We ran r2SCAN meta-GGA on orthorhombic BaEr2CuO5 (Er-211) [Pnma, No. 62] (remark: 4f levels left out) and found that its E<sub>hull</sub> is 0.0 meV/atom, its crystallographic density D<sub>x</sub> is 8.53 g/cc and its M<sub>tot</sub> (excl. 4f) is 0.00 μB per formula unit.
When FeCuAgF<sub>6</sub> [No. 15] is calculated with r2SCAN+U, the average volume of silver atoms by Bader partitioning is 20.0 Å3, the average volume of copper atoms by Bader partitioning is 9.0 Å3, the average volume of iron atoms by Bader partitioning is 7.3 Å3 and the average volume of fluorine atoms by Bader partitioning is 14.4 Å3.
We ran HSE06 hybrid DFT on Cs3Tl(SeO4)2 [P-3m1] and found that its calculated E<sub>g</sub> is 5.02 eV.
When Ba2Mn2S5 [P4/mmm] is calculated with r2SCAN+SOC, the magnetocrystalline anisotropy constant is 0.078 MJ/m³ and the E<sub>MAE</sub> is 0.053 meV per magnetic atom.